| Formula | Space group | System | Functional | Remark | Result |
|---|---|---|---|---|---|
| monoclinic HfO2 | P21/c | F on O's site next to Sc on Hf's site, in its lowest form at each charge | DD-r2SCAN | the supercell may bias an open shell's anisotropy; not checked against measurements | P_min (q = -1, EF at VBM), lowest principal value of the elastic dipole tensor Pij (P > 0 for expansion) -1.4 eV; middle principal elastic dipole moment at charge -1, Fermi level at VBM (sign convention: positive expands the crystal) 1.1 eV; largest principal value of the elastic dipole tensor in charge state -1 with the Fermi level at the VBM (positive for lattice expansion) 8.6 eV |
| amorphous-phase In2O3 | - | O atom (bonded to 3 In; 3.19 Å from the defect) at an O vacancy holding two H (charge +2; as one H on metal and a hydroxyl; the missing O was bonded to 4 In; nearest metals In at 2.1 Å, In at 2.1 Å, In at 2.4 Å, In at 2.6 Å and In at 3.5 Å) | HSE06 on r2SCAN geometries | such values missed their lab check; a learned potential made the glass | electric quadrupole coupling constant C_Q of the O-17 nucleus 6.33 MHz |
| regular O atom (as a self-trapping site) near the interface of amorphous HfO2 on amorphous SiO2 | - | 0.6 Å into the amorphous HfO2 from interface 2, at a site bonded to 1 Hf + 1 Si, Fermi level at the VBM of amorphous HfO2 | DFT (r2SCAN) | one site in one model; not checked against measurements | ΔEf for charge 0 relative to the neutral site as built 0.00 eV |
| CuCp adsorbed on Al/Cu-terminated θ-CuAl2(101) | - | - | RPBE//rev-vdW-DF2 | the same calculation in rev-vdW-DF2 missed its lab check | formation energy referenced to solid Cu and gas-phase CH4 and H2 6.44 eV |